Computed values

* Sr3SnS4 (No. 36): DFT-r2SCAN electron density-of-states effective mass 1.04 m_e, smallest principal value of the conduction-band effective mass tensor 0.39 m_e, heaviest principal electron mass 0.53 m_e, CB to CB+1 separation ΔE at the CBM k-point 0.03 eV, hole DOS mass 0.20 m_e, m_h* along the lightest direction 0.19 m_e
* CrSeBr (Pmmn): DFT-r2SCAN electron density-of-states effective mass 2.01 m_e, smallest principal value of the conduction-band effective mass tensor 0.24 m_e, heaviest principal electron mass 12.4 m_e, CB to CB+1 separation ΔE at the CBM k-point 0.22 eV, hole DOS mass 0.69 m_e, m_h* along the lightest direction 0.08 m_e
* In2Te5(I) (Cc): r2SCAN+rVV10 electron density-of-states effective mass 0.72 m_e, smallest principal value of the conduction-band effective mass tensor 0.19 m_e, heaviest principal electron mass 1.00 m_e, CB to CB+1 separation ΔE at the CBM k-point 0.25 eV, hole DOS mass 1.70 m_e, m_h* along the lightest direction 0.24 m_e
* Sn2P2S6 (No. 148): r2SCAN+rVV10 electron density-of-states effective mass 4.25 m_e, smallest principal value of the conduction-band effective mass tensor 0.65 m_e, CB to CB+1 separation ΔE at the CBM k-point 1.00 eV, hole DOS mass 2.93 m_e, m_h* along the lightest direction 0.71 m_e, hole effective mass in the heaviest direction 1.11 m_e